DFT results

At the strained cells' stresses (r²SCAN+rVV10) level, Bi₂OSe₂ [P4/nmm] shows a longitudinal modulus used as AMSET input of 98 GPa. According to r²SCAN, MoNi2Rh [Pmm2] has a r2SCAN electron-phonon resistivity at room temperature in the lowest-resistivity direction, including any SOC correction of 27.28 μΩ·cm. At the r²SCAN+U level, MoO₆Si₂ [C2/c] (remark: without scattering by spins) shows an a-axis lattice thermal conductivity κ_lat at room temperature (r2SCAN+U, phonon BTE) of 4.38 W/(m K), a κ_lat,b (300 K, BTE, r²SCAN+U) of 3.43 W/(m K), a κL along c at room temperature (r2SCAN+U, phonon BTE) of 6.33 W/(m K), a maximum directional κL at room temperature from the r2SCAN+U phonon Boltzmann transport equation of 6.42 W/(m K) and an average lattice thermal conductivity of the isotopically pure crystal at room temperature (BTE, r2SCAN+U) of 4.76 W/(m K). According to r²SCAN, Ga₄GeSb₂Te [I-42m] (remark: without LO-TO splitting) has a top zone-centre optical mode of 271 cm-1. At the GGA-PBEsol level, Cu₂Ge₂Y [I4/mmm] shows an incompressibility of 114 GPa. According to r²SCAN+rVV10, Ag₃SnTe₃ [R-3] has a formation energy from the elements of 0.0 eV per atom. According to HSE06, Cd₂CuO₈P₂ [P-1] (remark: without scattering by spins) has an a-axis lattice thermal conductivity at room temperature (BTE, HSE06) of 4.45 W/(m K), a bb component of the lattice thermal conductivity tensor at room temperature (BTE with HSE06 force constants) of 4.33 W/(m K), a lattice part of the thermal conductivity parallel to c at room temperature (Boltzmann transport theory, HSE06 hybrid DFT) of 3.74 W/(m K), an average isotopically pure lattice thermal conductivity at room temperature (BTE, HSE06) of 4.11 W/(m K) and a BTE-calculated κ_latt in the direction of easiest heat flow at room temperature (DFT-HSE06) of 4.68 W/(m K). At the r²SCAN+DMFT at 600 K with a fixed double counting level, B₄Mn₂Mo₃Ti [Amm2] shows a visible light transmittance of a 10 nm metal film (DMFT) of 17 %, a band gap in the paramagnetic state (DMFT optics) of 0.0 eV, a ratio of DMFT to DFT optical spectral weight up to 0.5 eV of 84 %, a DMFT absorption coefficient at 5000 nm of 35.2 per μm, a reflectivity at 5000 nm (DMFT) of 88 % and a solar-weighted absorptance of a smooth, flat surface from dynamical mean-field theory of 39.4 %. According to HSE06, In₂O₆W [P4₂/mnm] has a magnetic moment per atom of 0.0 μB per atom. At the AMSET without the carriers' screening of phonons (r²SCAN's bands fitted to HSE06's, with spin-orbit coupling) level, CuLu₃O₆ [P-1] shows a p-type carrier mobility at room temperature computed with AMSET of 10 cm²/Vs, a p-type PF_max (AMSET, 300 K) of 4.4 μW/(cm K²), a S (AMSET, p = 10¹⁹ cm⁻³, T = 300 K) of 409 μV K⁻¹, a maximum p-type thermoelectric figure of merit at room temperature (assumed κL) of 0.13, an AMSET hole mobility along the second-best axis at room temperature of 2 cm²/Vs and a 1/τ_POP (holes, pure crystal, 300 K) of 118.2 per ps. At the r²SCAN level, Ca₂O₈Zr₃ [C2/m] shows a fraction of the positive contribution to thermal expansion canceled by modes with negative Grüneisen parameters at room temperature (r2SCAN) of 2 % and an αV/3 at room temperature (r2SCAN, full QHA) of 7.8 ppm/°C. According to r²SCAN, MgV2O5 [Cmcm] has a largest site-resolved magnetic moment of 0.69 Bohr magnetons, a magnetization of 0.00 T and a FM stabilisation energy against the most favourable competing order of -5 meV per magnetic atom. At the HSE06 level, Ag₂BeSiTe₄ [I-42m] shows a calculated band-gap energy of 0.8 eV. At the r²SCAN+rVV10 level, Ge₂O₆Zr [P-31m] shows a ρ_calc of 5.91 g cm⁻³, a formation energy with respect to competing phases of 40 meV/atom and a cohesive energy Ec of 5.98 eV per atom. At the r²SCAN level, Ba2Nb2O7 [P-1] shows a V/N of 18 Å^3/atom. At the DD-RSH-CAM with spin-orbit coupling level, BaBe₂O₇Si₂ [Pmn2₁] shows a calculated band-gap energy of 9.9 eV. At the HSE06 level, Lu₂O₆U [Immm] (temperature: 300) shows a lattice part of the thermal conductivity parallel to c at room temperature (Boltzmann transport theory, HSE06 hybrid DFT) of 6.50 W/(m K). According to a photodiode's simulation (drift-diffusion, with HSE06's gap and AMSET on r²SCAN's bands), HgMgS₄Zn₂ [I-42m] has a photodiode f_3dB of 6.37 GHz, a bandwidth-efficiency product of 6.37 GHz, a photocurrent density at saturation of 347.5 A/cm² and a quantum efficiency under 355 nm illumination of 100 %. At the Meep, on r²SCAN+rVV10 with the gap of HSE06 level, orthorhombic O₅SV shows a wire-grid extinction ratio (ER) at λ = 365 nm of 0.0 dB and a TM transmittance of the wire-grid polarizer at 365 nm of 96 %. According to r²SCAN, TcCo2In4 [P4/mmm] has a shear modulus of elasticity of 59 GPa and a modulus of elasticity of 147 GPa. According to r²SCAN, Ca2GeSiN4 [Pc] has a V/N of 13 Å^3/atom. According to HSE06, HgNb₂O₆ [Pbcn] has a V/N of 13 Å^3/atom. At the HSE06 level, double perovskite CuO₆Sr₂Te (remark: without scattering by spins) shows an a-axis lattice thermal conductivity at room temperature (BTE, HSE06) of 2.27 W/(m K), a bb component of the lattice thermal conductivity tensor at room temperature (BTE with HSE06 force constants) of 2.27 W/(m K), a lattice part of the thermal conductivity parallel to c at room temperature (Boltzmann transport theory, HSE06 hybrid DFT) of 1.73 W/(m K), an average isotopically pure lattice thermal conductivity at room temperature (BTE, HSE06) of 2.10 W/(m K) and a BTE-calculated κ_latt in the direction of easiest heat flow at room temperature (DFT-HSE06) of 2.27 W/(m K). According to GGA-PBEsol, zinc-blende HgSe [F-43m] (wavelength: 633, thickness: 10) has a solar absorption efficiency of a flat surface of 66 %, a daylight transmittance at a film thickness of 10 nm of 39 %, a bandwidth of hyperbolic dispersion of 0.00 eV, a polarization contrast in reflectance at 633 nm of 0 points and a CIELAB a* − b* of -7.8. At the r²SCANh level, HgZn3O4 [Pmn21] shows a calculated band-gap energy of 0.9 eV. According to GGA-PBEsol, Mn2CoGe3 [Cmmm] has a largest phonon-limited transport spin polarisation along any direction of 0.00 %, an absolute value of the average spin polarisation of the phonon-limited current of 0.00 % and a ρph(300 K) along the most conductive axis of 18.43 μΩ·cm. According to r²SCAN+rVV10, BCa₂N [C2/m] has a MFP below which phonons contribute 50% of κ_lat at room temperature (r²SCAN, BTE) of 58.4 nm and a four-phonon (4ph) share of scattering among the phonons responsible for heat transport at room temperature from the Peierls–Boltzmann equation in r2SCAN of 4.0 %. According to strained cells' levels (r²SCAN, without spin-orbit coupling), chalcopyrite As₂GeMg has an electron deformation potential of 3.1 eV. At the HSE06 level, S₃Sb₂ [P2₁/c] shows a calculated band-gap energy of 2.2 eV. In experiments on S3Sb2 (orthorhombic, Pnma), the band gap is 1.7 eV (300 K). According to r²SCAN, B₂Fe₇Sc₃ [P6₃/mmc] has a V/N of 13 Å^3/atom. According to r²SCAN, Heusler Co₂NbSn has a magnetic moment per atom of 0.7 μB per atom. In experiments on it, the saturation moment per atom is 0.13 μB (L2_1). According to r²SCAN, Sc4Se3S [Cmmm] has an unscreened plasma frequency ωp from the r²SCAN functional of 3.58 eV, a r2SCAN square-wire resistivity ρ (w = 8 nm, T = 300 K) of 57.1 μΩ·cm, a Ziman resistivity ρe-ph at T = 77 K (r²SCAN) of 9.58 μΩ·cm, a Drude transport lifetime τtr at room temperature of 6.58 fs, a temperature coefficient of resistivity (TCR) due to electron-phonon scattering at room temperature, calculated with r2SCAN of 0.359 % per K and a resistivity anisotropy ρ_max/ρ_min (r2SCAN) of 1.84.